1. CdSnO₃ (space group #11): r2SCAN+D3(BJ) static dielectric constant κ 9